Computed values

rev-vdW-DF2 run on ZrSnS2Se2 (space group Cm), sheet, 1 layer (remark: doubtful) finished: vacuum work function = 6.21 eV
GGA-PBEsol run on PdIn2 (space group I4/mmm, tetragonal) finished: volume = 19.3 Å³/atom
SevenNet-0+D3(BJ) (machine-learned potential) run on β-GaS (space group P6_3/mmc, hexagonal), Cd dopant on a Ga site, under -2.25% of biaxial strain in the (0001) plane, 1 in 16 finished: substitution energy E_sub = 1.19 eV
r²SCAN run on rock-salt SiC (space group Fm-3m, cubic), (001) slab, 4.1 Å film (remark: doubtful: it includes the strain energy of another functional's geometry) finished: surface energy σ = 1.57 J m⁻² [experiment: SiC (hexagonal, P63mc): mean surface energy 3 J/m²]
PET-MAD-S 1.6 (machine-learned potential) run on BiTaS4 (space group Cm, monoclinic), neutral vacant Bi site, 36-atom cell, from the pure elements (remark: doubtful: it includes the strain energy of another functional's geometry) finished: defect formation enthalpy ΔHf = 1.46 eV
GGA-PBEsol run on LiAgSe (space group P21), (100) surface, 4.1 Å film finished: mean NN distance = 2.507 angstrom, film thickness (nucleus to nucleus) = 3.264 angstrom, smallest interatomic separation = 2.470 angstrom
GGA-PBE run on Hf2Nb3WN6 (space group P3m1, trigonal), Zr dopant on a W site, 1 in 4 finished: substitution energy E_sub = -4.44 eV
GGA-PBEsol run on Pb4Se3S (space group Pm-3m) (remark: doubtful: the cell and its end members may not have kept one structure) finished: alloy formation enthalpy from the Fm-3m parent compounds PbS and PbSe = 9.529 meV atom⁻¹
GGA-PBE run on WTiO4 (space group P2/c, monoclinic) (remark: without LO-TO splitting) finished: ω_max(Γ) = 723 cm^-1
PW91 run on BPS4 (space group I-4, tetragonal), (100) slab, 5.3 Å film (remark: doubtful: it includes the strain energy of another functional's geometry) finished: surface energy σ = 0.35 J m⁻²
LDA run on NiTi, (010) film, about 10 Å thick, with Pt for the outermost Ni finished: vacuum work function = 4.92 eV
HSE06@PBE run on K2PdC2 (space group P-3m1, trigonal), (11-20) slab, 10.4 Å film finished: electron affinity χ = 1.37 eV